Calculated properties

Q: What does rev-vdW-DF2 give for CH3CHOH on PF3/Ru(0001) at a precoverage of 2.9 PF3/nm² (surface cell area 1.02 nm²)?
A: The shortest bond from adsorbate C to surface Ru is 2.15 Å, the shortest bond from adsorbate H to surface Ru is 2.00 Å, the shortest bond from adsorbate O to surface Ru is 2.23 Å, the longest C-H bond length within the adsorbate is 1.15 Å, the C-C bond length within the adsorbate is 1.52 Å and the C-O bond length within the adsorbate is 1.48 Å.